Computed values

compound & space group & functional & calculated E$_{gap}$ [eV] \\
\hline
InBr$_{3}$ (indium tribromide) & #12 & rVV10 & 1.94 \\